P on Si's site near Si on Ti's site in orthorhombic titanium disilicide (TiSi2) (#70) (cell axes in order of increasing length a, b, c) was studied in RPBE (remark: not checked against measurements), where its formation energy relative to that of off-center P on Ti's site equals -0.31 eV.